First-principles data

formula & space group & system & experiment & functional & remark & result \\
\hline
BaSr7Zr8(BO3)16 & R-3 & - & - & r²SCAN0 & - & average volume per atom 12.2 Å3/atom \\
monoclinic Sb$_2$N$_5$F$_{11}$ & C2/c, No. 15 & - & - & r²SCAN+rVV10 & - & E$_f$ -1.56 eV atom⁻¹ \\
ZrVMo & Imma & - & - & r²SCAN & - & elongation of the crystal's equilibrium form 1.01; flatness of the crystal's equilibrium form 1.025; mean specific surface energy of the Wulff polyhedron 2.44 J/m2; formation energy of a 5 nm nanoparticle 0.225 eV atom⁻¹; equilibrium crystal shape (ECS) sphericity Ψ 0.97 \\
ZrMoO4 & C2/m & - & - & vdW-DF-cx & - & average volume per atom 11.4 Å3/atom \\
Pd3Sb2P & Cmc21 & - & - & r²SCAN & - & average volume per atom 18.7 Å3/atom \\
hexagonal MgV$_{64}$Si$_{31}$C$_{32}$ & P-6m2, No. 187 & - & - & GGA-PBEsol & - & E$_f$ -0.62 eV atom⁻¹ \\
MnFeTi2O6 & P1 & - & - & r²SCAN & - & average volume per atom 10.6 Å3/atom \\
MnFe6Co & R-3m & - & - & r²SCAN & - & net magnetic moment μ 2.68 Bohr magnetons per atom \\
orthorhombic BaRh$_3$Si$_2$ & Imma, No. 74 & (0 1 1) face & - & r²SCAN & - & work function 2.38 eV \\
double perovskite Y$_2$CoMnO$_6$ & - & - & - & r²SCAN & - & E$_f$ -2.85 eV atom⁻¹ \\
tetragonal KAu$_3$Tl$_4$ & P4/mmm, No. 123 & (1 1 2) face & - & r²SCAN & - & r²SCAN adsorption energy of H 0.27 eV; r²SCAN adsorption energy of Cl -1.13 eV; hydrogen adsorption energy minus chlorine adsorption energy with the r2SCAN meta-GGA functional 1.40 eV \\
orthorhombic GeVO$_4$ & Cmmm, No. 65 & - & - & r²SCAN+U & - & average volume per atom 9.6 Å3/atom \\
tetragonal LuScRh$_8$B$_8$ & P-4m2, No. 115 & - & - & r²SCAN & - & average volume per atom 11.3 Å3/atom \\
V6MnSi & Pm-3 & (312) surface & - & r²SCAN & - & surface formation energy 2.84 J/m2 \\
orthorhombic Tl$_2$Cu$_2$SnS$_4$ & Ibam, No. 72 & - & - & r²SCAN+rVV10 & - & volumetric mass density 6.44 g/cc; energy above the convex hull of competing phases 31 meV per atom; cohesive energy 3.59 eV atom⁻¹ \\
cubic Ne$_{63}$Ag & Fm-3m, No. 225 & - & - & rev-vdW-DF2 & the magnetic order is undecided & net magnetic moment μ 0.02 Bohr magnetons per atom \\
LaCrO4 & P21/c & - & - & r²SCAN+rVV10 & - & volumetric mass density 5.21 g/cc; energy above the convex hull of competing phases -2 meV per atom; cohesive energy 6.09 eV atom⁻¹ \\
C40 niobium disilicide & - & - & formation enthalpy -134.2 kJ/mol & r²SCAN+rVV10 & - & E$_f$ -0.56 eV atom⁻¹ \\
trigonal Li$_{17}$RhTa$_{18}$O$_{36}$ & P-3m1, No. 164 & - & - & r²SCAN & - & E$_f$ -2.50 eV atom⁻¹ \\
monoclinic Mo$_2$SeS$_3$ & P2$_1$/m, No. 11 & (0 0 1) face, slab: large & - & the study of adsorption in HSE06+D4 (starting from r²SCAN+rVV10's structures) & - & hydrogen adsorption energy E$_{ads}$ at the HSE06-D4 level 1.65 eV \\
Li2HfN2 & P-3m1 & (0001) surface & - & r²SCAN & - & VBM depth below vacuum 2.30 eV \\
hexagonal Zr$_2$TiN & P6$_3$/mmc, No. 194 & - & - & r²SCAN & - & G 75 GPa; Young's modulus E 189 GPa \\
rhombohedral Li$_2$TcI$_6$ & R-3, No. 148 & - & - & r²SCAN+rVV10 & - & calculated energy gap 1.18 eV \\
tetragonal Ca$_6$Bi$_3$O$_2$ & I4/mmm, No. 139 & - & - & r²SCAN+rVV10 & - & average volume per atom 25.7 Å3/atom \\
rhombohedral digallium triselenide & R-3m, No. 166 & - & Ga2Se3 (phase not stated): formation enthalpy -406 kJ/mol (298 K, emf cell) & r²SCAN+D4 & - & E$_f$ -0.53 eV atom⁻¹ \\
orthorhombic LiPr$_2$Ir$_2$ & Immm, No. 71 & neutral vacant iridium site, Ir-rich & - & GGA-PBEsol & - & ΔE$_f$ 1.45 eV \\
orthorhombic lithium tantalate & Pnma, No. 62 & (0 1 1) face & - & r²SCAN & - & adsorption energy of intact H$_2$ (r²SCAN) -0.12 eV \\
cubic PrSn$_3$ & Pm-3m, No. 221 & (1 1 1) face & - & r²SCAN & - & adsorption energy of intact H$_2$O (r²SCAN) -0.71 eV \\
Na6Si2Se7 & C2/c & neutral Se vacancy, Se-rich & - & r²SCAN+rVV10 & - & ΔE$_f$ 1.95 eV \\
rhombohedral yttrium monochloride & R-3m, No. 166 & - & - & r²SCAN+D4 & - & average volume per atom 28.1 Å3/atom \\
AlB2-type lutetium diboride & - & - & - & r²SCAN & - & net magnetic moment μ 0.00 Bohr magnetons per atom \\
triclinic Ba$_2$NbO(PO$_4$)$_2$F & P1, No. 1 & - & - & HSE & - & calculated energy gap 4.86 eV \\